Computed values

Crystal & Symmetry & System & Functional & Remark & Result \\
\hline
monoclinic Al1 As3 In4 P2 & Cm & - & DFT-r2SCAN & - & hole conductivity effective mass (directional harmonic mean) 0.152 mₑ \\
monoclinic I1 Mg1 Sb1 Se2 & C2/m & - & DFT-r2SCAN & - & hole conductivity effective mass (directional harmonic mean) 0.705 mₑ \\
monoclinic Au1 Ba1 Bi1 Se3 & P2$_{1}$/m & - & DFT-r2SCAN & - & hole conductivity effective mass (directional harmonic mean) 1.260 mₑ \\
Pt2S3Se & C2/m & sheet, 2 layers & OFR2 & - & hole conductivity effective mass (directional harmonic mean) 0.995 mₑ \\
GeAsSe & C2/m & - & r2SCAN+D3(BJ) & - & hole conductivity effective mass (directional harmonic mean) 0.422 mₑ \\
Cs2PtIClBr2 & Pm & - & DFT-r2SCAN & doubtful & hole conductivity effective mass (directional harmonic mean) 3.021 mₑ \\
orthorhombic Hf1 O8 Si1 Ti2 & Cmm2 & - & r2SCAN+D3(BJ) & - & hole conductivity effective mass (directional harmonic mean) 2.158 mₑ \\
rhombohedral Be1 S5 Zn4 & R3m & - & GAM & - & hole conductivity effective mass (directional harmonic mean) 0.512 mₑ \\
In3AlGaP2As3 & Pm & - & DFT-PBEsol & doubtful: the gap is so narrow that the bands may be inverted & hole conductivity effective mass (directional harmonic mean) 0.070 mₑ \\
trigonal Al1 Ba1 F6 Li1 & P312 & - & DFT-PBEsol & doubtful & hole conductivity effective mass (directional harmonic mean) 3.139 mₑ \\
monoclinic Ag1 B1 S2 & C2/c & - & DFT-PBEsol & - & hole conductivity effective mass (directional harmonic mean) 0.696 mₑ; Hill shear modulus 16.27 GPa; Hill-averaged Young's modulus 41.96 GPa; Poisson's ratio (Voigt–Reuss–Hill average) 0.289; longitudinal sound speed in the polycrystalline material 3.727 km s⁻¹ \\
monoclinic In1 S1 Sb1 & C2/m & - & mTASK & - & hole conductivity effective mass (directional harmonic mean) 0.673 mₑ \\